Calculated properties

formula; system; method; remark; thermodynamic transition level ε(+2/0) relative to the valence band maximum of amorphous HfO2 [eV]; E_CBM(a-HfO2) − ε(+2/0) [eV]; thermodynamic transition level ε(+2/0) relative to the valence band maximum of amorphous Al2O3 [eV]; E_CBM(a-Al2O3) − ε(+2/0) [eV]
O_i near the a-HfO2/a-Al2O3 interface; 1.8 Å into the amorphous HfO2 from interface 1, bonded to 2 Al + 1 O at charge +2, bonded to 4 Al at charge -2; HSE06; "one site in one model; the glass itself may hold the carrier; the defect moves or rebonds away from this site; its depth differs with its charge; this method missed its lab check"; 0.71; 4.85; 0.85; 4.59